Within r²SCAN, the (001) surface of Pd3Au7 [Cm] (slab: large) is found to have a r2SCAN-calculated oxygen adsorption energy ΔE_O of 2.23 eV, a ΔE_ads(OOH) at the r²SCAN level of 4.12 eV and a ΔE(O*) − ΔE(OOH*) computed with r2SCAN of -1.89 eV.
the NiZn3(1 1 2) surface [I4/mmm] (slab: large) was studied in r²SCAN, where its r2SCAN-calculated oxygen adsorption energy ΔE_O equals 0.20 eV.
The (0001) surface of moncheite (PtTe2) was studied in r²SCAN, where its r2SCAN-calculated oxygen adsorption energy ΔE_O equals 2.27 eV, its ΔE_ads(OOH) at the r²SCAN level equals 4.46 eV and its ΔE(O*) − ΔE(OOH*) computed with r2SCAN equals -2.19 eV.
Within r²SCAN, the Pd3S(1 1 2) surface [Cmcm] (slab: large) is found to have a r2SCAN-calculated oxygen adsorption energy ΔE_O of 1.58 eV, a ΔE_ads(OH) at the r²SCAN level of 0.00 eV and a ΔE(O*) − ΔE(OH*) computed with r2SCAN of 1.58 eV.
the Au4Pd5Sn(1 1 5) surface [P-4m2] was studied in r²SCAN, where its r2SCAN-calculated oxygen adsorption energy ΔE_O equals 1.42 eV, its ΔE_ads(OOH) at the r²SCAN level equals 3.79 eV and its ΔE(O*) − ΔE(OOH*) computed with r2SCAN equals -2.37 eV.
the CoZn2(0001) surface [P-3m1] (slab: large) was studied in r²SCAN, where its r2SCAN-calculated oxygen adsorption energy ΔE_O equals 0.38 eV.
Within r²SCAN, the β-Mo2N(0 0 1) surface is found to have a r2SCAN-calculated oxygen adsorption energy ΔE_O of -0.70 eV, a r2SCAN-calculated nitrogen adsorption energy ΔE_N of -0.59 eV and a r2SCAN-calculated ΔΔE_ads(N − O) of 0.10 eV.
the Ag2Al4Ti3(0 0 1) surface [I4/mmm] (slab: large) was studied in r²SCAN, where its r2SCAN-calculated oxygen adsorption energy ΔE_O equals 0.95 eV.
Within r²SCAN, the Co3Pd4Rh2(0 0 1) surface [I4/mmm] is found to have a r2SCAN-calculated oxygen adsorption energy ΔE_O of 1.43 eV.